Simulation summary

clean Cu(111) surface, surface Cu atom (bonded to 9 Cu, and to I of the adsorbate; level with the adsorbate-free surface's top heavy atom; one of 3 alike) beside intact adsorbed CF3I, coverage 1.14 × 10¹⁴ cm⁻² by r2SCAN+rVV10 -> shortest bond length Cu-Cu 2.48 Å, longest bond length Cu-Cu 2.57 Å, bond length Cu-I (to the adsorbate) 2.70 Å